Task: estimate the r2SCAN result for MgPt5Si [P4/mmm].
Answer: plasma energy in r2SCAN 5.45 eV, resistivity at 300 K of a square wire 8 nm wide in r2SCAN 21.5 μΩ cm, phonon-limited resistivity at 77 K by Ziman's formula in r2SCAN 2.62 μΩ cm, rise of the phonon-limited resistivity with temperature at 300 K 0.35 % per K, Drude lifetime of the electrons at 300 K in r2SCAN 12.0 fs and ratio of the highest to the lowest resistivity by direction in r2SCAN 1.07

Task: estimate the r2SCAN result for Cs₂SeI₄ [I4/mmm, no. 139] (wavelength: 633, thickness: 10).
Answer: redness a* 35, yellowness b* 5, chroma C* 35, share of sunlight that a flat surface absorbs 55 %, transmittance of daylight through a film 10 nm thick 96 % and width of the hyperbolic range of photon energy 1.66 eV

Task: estimate the HSE06+D3 result for NbTaO₄Br₂ [Amm2, no. 38].
Answer: net moment 0.0 μB/atom

Task: estimate the PBE result for InIrSc₂ [Fm3̄m, no. 225].
Answer: density 8.51 g/cm³, energy above competing phases 100 meV/atom, cohesive energy 5.11 eV/atom and states at Fermi level 0.54 per eV per atom

Task: estimate the PBEsol result for Nb₂TiB₂ [P4/mbm, no. 127].
Answer: phonon-limited resistivity at 300 K along the best direction 19.40 μΩ cm, ratio of the highest to the lowest resistivity by direction 1.01, phonon-limited resistivity at 77 K by Ziman's formula 1.46 μΩ cm, rise of the phonon-limited resistivity with temperature at 300 K 0.43 % per K, Drude lifetime of the electrons at 300 K 12.3 fs and plasma energy in PBEsol 4.50 eV

Task: estimate the r2SCAN, for the best-conducting or the mean polarisation result for Hg₃Y [P6₃/mmc, no. 194].
Answer: energy of the lowest plasmon for the best-conducting or the mean polarisation 11.14 eV

Task: estimate the isotropic Eliashberg theory in PBEsol result for Th2IrSi3 [Imm2].
Answer: superconducting temperature by isotropic Eliashberg theory 0.3 K

Q: What does r2SCAN give for Fe₂V [I4/mmm, no. 139]?
A: The root-mean-square Fermi velocity is 4.95 10⁵ m/s and the excess of the majority spin's squared plasma frequency over the minority's is 3.1 eV².

Task: estimate the r2SCAN+rVV10 result for W₂O₂BrCl₃ [Cm, no. 8].
Answer: least plasma energy over polarisations 0.47 eV, share of sunlight that a flat surface absorbs 60 %, plasmonic quality −ε1/ε2 at 633 nm 0.00 and reflectance at 633 nm 39 %

Task: estimate the r2SCAN result for RbSbClF₅ [Cmcm, no. 63].
Answer: theoretical band gap 4.6 eV

Q: What does PET-OMAD, anharmonic (SCPH) (on a structure that the potential relaxed and DFT didn't) give for PbICl [Pnma, no. 62] (temperature: 300)?
A: The lowest static frequency in the superlattice at 300 K by SCPH in a learned potential is 17 cm⁻¹, the static frequency of the softest mode that doubles the cell at 300 K by SCPH in a learned potential is 17 cm⁻¹, the anharmonicity σ at 300 K by SCPH in a learned potential is 0.44, the vibrational free energy at 300 K by SCPH in a learned potential is -80.5 meV per atom and the temperature from which it is stable by SCPH in a learned potential is 0.0 K.

Q: What does r2SCAN, of the electrons alone, at long wavelengths give for monoclinic WO₃ [P2₁/c, no. 14]?
A: The refractive index is 2.308 and the birefringence is 0.318.
Experimentally, WO3 (P21/c) has a refractive index of 2.3 and a size of the birefringence of 0.42 (single crystal, 298 K, maximum birefringence, modified Chaulnes method).